Li$_{4}$Co$_{3}$OF$_{8}$ [Cm]; r2SCAN; largest atomic spin magnetic moment 2.622 μB
CrOBr, sheet; PBEsol; largest atomic spin magnetic moment 2.715 μB
TaVO$_{4}$ (1 0 0) surface [Cmmm], 9.8 Å film; PBEsol (remark: doubtful: differences from other cells or methods may come from unequal k-meshes, smearings or other settings); largest atomic spin magnetic moment 1.532 μB
YScAlN$_{3}$ [P1], V$_\text{Y}^{0}$ (site 2 of 2), 24-atom cell; r2SCAN (remark: doubtful); largest atomic spin magnetic moment 0.465 μB